Computed values

formula	symmetry	case	method	strain energy [meV/atom]	average in-plane stress (tensile positive) [GPa]
Er2Ba2O5	C2/m	(010) biaxial strain, ε = +0.75%	PET-OMat-S+D3(BJ) (machine-learned potential)	0.739	0.890